(010) NbVSb4 surface [Cm], 5.4 Å slab by MACE-MPA-0 (machine-learned potential) => surface energy 0.9 J/m²
MgHfO3 [R-3] by r²SCAN => mean electron mass 2.13 electron masses
Ti2AlC MAX phase [P63/mmc], Sc substituting for Ti, 25% Sc by PBEsol => density of states within about 0.4 eV of the Fermi level 0.518 states/eV per atom
SmRh2B2C [I4/mmm] by HSE06 => density of states within about 0.2 eV of the Fermi level 0.224 states/eV per atom, spin polarisation near the Fermi level -2.34 %, largest spin moment on one atom 5.060 μB
(10-10) Cs4RbCuSb2 surface [R-3m], 9.1 Å slab by HSE12 (remark: doubtful: it includes the strain energy of another functional's geometry) => surface energy 0.2 J/m²
PtGaGe [F-43m], neutral antisite Ge on the Pt sublattice, 24-atom simulation cell by LDA => density of states within about 0.4 eV of the Fermi level 0.327 states/eV per atom
TaSnS3Se [P3m1], S-site N (site 2 of 3), 1 in every 12 substituted by PET-MAD-S 1.6 (machine-learned potential) (remark: doubtful: it includes the strain energy of another functional's geometry) => substitution energy 2.5 eV
Co3Al3Si [R-3m], neutral Si interstitial, 28-atom simulation cell, with respect to the elemental phases by rMS-RPBEl (remark: doubtful: it includes the strain energy of another functional's geometry) => defect formation energy -0.3 eV
HgCrF6 [R-3], neutral Ar interstitial, 32-atom simulation cell by GW (G₀W₀@r²SCAN) => calculated gap between filled and empty levels 2.623 eV
Bi3Sb3S2Te7 [P1], two-dimensional crystal, 1L nanosheet by HSE06+D3 => mean distance to the nearest neighbour 2.820 Å, height between the outermost atoms 7.588 Å, lattice constant a 4.303 Å, lattice constant b 11.14 Å
(10-10) Y3NiIn5 surface [P-62m], 19.1 Å slab by r²SCAN => surface energy 1.0 J/m²
Cu9Zn2Ge [P4/mmm], Zn-site Cd, 1 in every 8 substituted by r²SCAN => substitution energy 0.7 eV
TiNbV [P4/nmm], (110) surface, 4.5 Å film by SCAN+rVV10 => density of states within about 0.2 eV of the Fermi level 1.562 states/eV per atom
Cd2HgZnS4 [P1], neutral Hg vacancy, 32-atom cell by r²SCAN (remark: doubtful: the moment doesn't fit the electron count, so bands are partly filled on this k-mesh) => calculated widest gap near the Fermi level 1.311 eV, calculated gap between filled and empty levels 0.000 eV
Cd5Hg3S4Se4 [R3m], Se-site As (site 2 of 4), 1 in every 12 substituted by r²SCAN => substitution energy 1.4 eV
TlInTe [Cmc2_1] by MS1 => density of states within about 0.4 eV of the Fermi level 0.251 states/eV per atom